[r²SCAN] SrNb3O6 in P-6 (remark: the magnetic order is undecided): net magnetic moment μ = 0.02 μ_B/atom